Simulation summary

compound	symmetry	theory	result
Mg3Ni2Si3	Cmcm	r²SCAN	interband contribution to ε2 at 0.5 eV 73; interband contribution to ε2 at 0.75 eV 60; interband contribution to ε2 at 1 eV 33; interband contribution to ε2 at 1.25 eV 22; interband contribution to ε2 at 1.5 eV 19; interband contribution to ε2 at 2 eV 17
Nb8Sn2Ge	C2/m	r²SCAN	interband contribution to ε2 at 3 eV 20; interband contribution to ε2 at 5 eV 13
Zr2Ni3AuAl2	P3m1	r²SCAN	interband contribution to ε2 at 3 eV 18; interband contribution to ε2 at 5 eV 9.4
Li4Pt2CdZn	P-4m2	r²SCAN	interband contribution to ε2 at 0.5 eV 25; interband contribution to ε2 at 0.75 eV 26; interband contribution to ε2 at 1 eV 41; interband contribution to ε2 at 1.25 eV 34; interband contribution to ε2 at 1.5 eV 19; interband contribution to ε2 at 2 eV 11
CaCoGe2	Cmcm	r²SCAN	interband contribution to ε2 at 3 eV 10; interband contribution to ε2 at 5 eV 9.1
Na	P63/mmc	r²SCAN	interband contribution to ε2 at 3 eV 0.07; interband contribution to ε2 at 5 eV 0.04
YInBi2	P4/mmm	r²SCAN+rVV10	interband contribution to ε2 at 3 eV 14; interband contribution to ε2 at 5 eV 6.6
Ba2CaPd4Bi3	P-4m2	r²SCAN+rVV10	interband contribution to ε2 at 0.5 eV 41; interband contribution to ε2 at 0.75 eV 34; interband contribution to ε2 at 1 eV 16; interband contribution to ε2 at 1.25 eV 15; interband contribution to ε2 at 1.5 eV 18; interband contribution to ε2 at 2 eV 11
Sr8Fe8O23	I4/mmm	r²SCAN+U	interband contribution to ε2 at 3 eV 7.2; interband contribution to ε2 at 5 eV 1.4
Nb2CoB2	P4/mbm	r²SCAN	interband contribution to ε2 at 0.5 eV 45; interband contribution to ε2 at 0.75 eV 32; interband contribution to ε2 at 1 eV 26; interband contribution to ε2 at 1.25 eV 23; interband contribution to ε2 at 1.5 eV 27; interband contribution to ε2 at 2 eV 23
HfNbB4	P6/mmm	r²SCAN	interband contribution to ε2 at 0.5 eV 25; interband contribution to ε2 at 0.75 eV 22; interband contribution to ε2 at 1 eV 31; interband contribution to ε2 at 1.25 eV 28; interband contribution to ε2 at 1.5 eV 20; interband contribution to ε2 at 2 eV 16
Pd3GaBi2	Cmc21	r²SCAN	interband contribution to ε2 at 0.5 eV 97; interband contribution to ε2 at 0.75 eV 82; interband contribution to ε2 at 1 eV 68; interband contribution to ε2 at 1.25 eV 46; interband contribution to ε2 at 1.5 eV 32; interband contribution to ε2 at 2 eV 20